DFT results

compound & case & method & mean outward relaxation of the nearest neighbours around the defect [Å] & displacement d_max of the most displaced host atom [Å] \\
\hline
Te-I & neutral tellurium vacancy, biaxially strained by +1% in the (0001) plane, cell of 27 atoms & PBE+D3(BJ) & -0.413 & 0.429 \\